Calculated properties

compound	symmetry	system	functional	remark	result
SrBi2TiO6	R32	-	LAK	-	hole mass (harmonic mean over directions) 0.603 m_e
LaAlY2O6	P3m1	on the lattice of LaScY2O6	DFT (PBE)	doubtful	hole mass (harmonic mean over directions) 8.059 m_e
Zn4GeSiO8	P3m1	-	DFT-LDA	-	hole mass (harmonic mean over directions) 1.286 m_e
InGaAl2O6	Cm	biaxial ε_∥ = +4.5%, (010) plane	mBJ	doubtful	hole mass (harmonic mean over directions) 2.411 m_e
In2NCl	-	sheet	PBEsol+D3(BJ)	-	hole mass (harmonic mean over directions) 0.243 m_e
Ti2Si3C5	P3m1	-	DFT (PBEsol)	doubtful	hole mass (harmonic mean over directions) 0.731 m_e
AgPO3	Fd-3m	-	r2SCAN+D3(BJ)	doubtful	hole mass (harmonic mean over directions) 1.640 m_e
alpha-KBH4	F-43m	uniaxial strain ∥ [110]: +1%	DFT (PBE)	-	hole mass (harmonic mean over directions) 1.658 m_e; energy relative to the unstrained cell 0.014 meV/atom; uniaxial stress, positive in tension 0.199 GPa
Sn2LaTaO6	C2/m	-	DFT (PBEsol)	-	hole mass (harmonic mean over directions) 0.969 m_e
Al2InN3	P-3m1	biaxial ε_∥ = +1%, (0001) plane	DFT (PBE)	doubtful	hole mass (harmonic mean over directions) 0.803 m_e
InGa2PAs2	Imm2	biaxial ε_∥ = -2%, (001) plane	DFT (PBEsol)	-	hole mass (harmonic mean over directions) 0.070 m_e; energy relative to the unstrained cell 6.604 meV/atom; mean in-plane stress, positive in tension -2.239 GPa
BiSbS3	C2	biaxial ε_∥ = +2.4%, (100) plane	PBE+D3(BJ)	doubtful: it relaxed to a cell whose proportions differ from the given one's by over 8%	hole mass (harmonic mean over directions) 0.694 m_e; energy relative to the unstrained cell 5.845 meV/atom; mean in-plane stress, positive in tension 1.531 GPa
Mg3Zn2S5	Immm	-	PBE+D3(BJ)	doubtful	hole mass (harmonic mean over directions) 0.739 m_e
SnBi4Te7	P-3m1	+3.6% biaxial strain in the (0001) plane, other dimensions held	vdW-DF-C09	doubtful: the gap is so narrow that the bands may be inverted	hole mass (harmonic mean over directions) 0.125 m_e
ZnSiN2	R-3m	strained +3.6% in shear between [0001] and [11-20]	r2SCAN meta-GGA	-	hole mass (harmonic mean over directions) 0.654 m_e; energy relative to the unstrained cell 2.392 meV/atom; shear stress 2.482 GPa
PtPdSe2S2	P21/c	under biaxial strain of +1.6% in the (001) plane, other dimensions fixed	DFT (PBEsol)	-	hole mass (harmonic mean over directions) 0.715 m_e; energy relative to the unstrained cell 3.867 meV/atom; mean in-plane stress, positive in tension 1.885 GPa
CuAlAsCl	R3m	-	vdW-DF-cx	-	hole mass (harmonic mean over directions) 0.363 m_e
BaGeMoO6	P312	-	r2SCAN meta-GGA	-	hole mass (harmonic mean over directions) 2.721 m_e
K2CdF2I2	P4/mmm	-	r2SCAN+rVV10	-	hole mass (harmonic mean over directions) 0.823 m_e
HfZr3O8	P-42m	-2% biaxial strain in the (110) plane	DFT (PBEsol)	doubtful	hole mass (harmonic mean over directions) 1.343 m_e
BaSeO4	F-43m	-	DFT (PBEsol)	doubtful	hole mass (harmonic mean over directions) 1.901 m_e
Au2H2PCl	Pm	-	PBEsol+D3(BJ)	-	hole mass (harmonic mean over directions) 0.198 m_e
Cd5S4Se	R3m	pressure: 6 GPa	vdW-DF-C09	-	hole mass (harmonic mean over directions) 0.342 m_e
WMo3Te8	Imm2	biaxial ε_∥ = +1%, (010) plane	r2SCAN+rVV10	-	hole mass (harmonic mean over directions) 1.252 m_e